DFT results

wurtz-stannite Cu2MgSiSe4 was studied in r²SCAN, where its CBM effective mass equals 0.17 m0. Within GGA-PBEsol, ordered Mg0.25Cd0.5Zn0.25S (P-42m) is found to have a CBM effective mass of 0.17 m0.